Formula	Space group	Functional	Result	experiment
FeCl2F	C2/c	r2SCAN+U	crystallographic density D$_{x}$ 3.05 g/cm^3; energy above the lowest-energy combination of other phases 84 meV/atom	-
Ca3Ac2Ta2N6	I4/mmm	r²SCAN	crystallographic density D$_{x}$ 6.69 g/cm^3; energy above the lowest-energy combination of other phases 115 meV/atom; cohesive energy 5.70 eV per atom; electronic density of states at the Fermi level N(E$_{F}$) 0.27 per eV per atom	-
CuMg2O3	C2/c	r²SCAN	crystallographic density D$_{x}$ 4.69 g/cm^3; energy above the lowest-energy combination of other phases 58 meV/atom; cohesive energy 4.82 eV per atom	-
trigonal Cr$_{2}$UO$_{6}$	P$\bar{3}$1m, #162	r²SCAN	crystallographic density D$_{x}$ 7.29 g/cm^3; energy above the lowest-energy combination of other phases -18 meV/atom; cohesive energy 6.09 eV per atom	Cr2UO6 (phase not stated): density = 7.31 g/cm³ (calculated from X-ray cell, powder X-ray diffraction)
tetragonal Ti$_{2}$NbO$_{3}$	P4/mmm, #123	r²SCAN	crystallographic density D$_{x}$ 5.65 g/cm^3; cohesive energy 6.59 eV per atom; electronic density of states at the Fermi level N(E$_{F}$) 0.57 per eV per atom	-
cubic MgNi$_{4}$In	F$\bar{4}$3m, #216	r²SCAN	crystallographic density D$_{x}$ 7.89 g/cm^3; energy above the lowest-energy combination of other phases 23 meV/atom; cohesive energy 3.92 eV per atom; electronic density of states at the Fermi level N(E$_{F}$) 0.89 per eV per atom	-
LaSbF8	Cccm	r²SCAN	crystallographic density D$_{x}$ 3.85 g/cm^3; energy above the lowest-energy combination of other phases 18 meV/atom; cohesive energy 4.59 eV per atom	-
hexagonal PaAuZn	P6$_{3}$/mmc, #194	r²SCAN	crystallographic density D$_{x}$ 13.55 g/cm^3; energy above the lowest-energy combination of other phases -8 meV/atom; cohesive energy 4.11 eV per atom; electronic density of states at the Fermi level N(E$_{F}$) 0.76 per eV per atom	-
tetragonal Mn$_{2}$RhAl	I4/mmm, #139	r²SCAN	crystallographic density D$_{x}$ 7.10 g/cm^3; cohesive energy 4.34 eV per atom; electronic density of states at the Fermi level N(E$_{F}$) 0.532 per eV per atom	-
tetragonal NaMnGe	P4/nmm, #129	r²SCAN	crystallographic density D$_{x}$ 3.82 g/cm^3; energy above the lowest-energy combination of other phases -16 meV/atom; cohesive energy 2.91 eV per atom; electronic density of states at the Fermi level N(E$_{F}$) 0.41 per eV per atom	-
orthorhombic Cs$_{2}$BaBr$_{4}$	Pbam, #55	r2SCAN+rVV10	crystallographic density D$_{x}$ 3.86 g/cm^3; energy above the lowest-energy combination of other phases 49 meV/atom; cohesive energy 3.61 eV per atom	Cs2BaBr4 (phase not stated): density = 4.4 g/cm³ (Eu-doped)
monoclinic LiBaBr$_{3}$	P2$_{1}$, #4	BEEF-vdW	crystallographic density D$_{x}$ 3.87 g/cm^3	-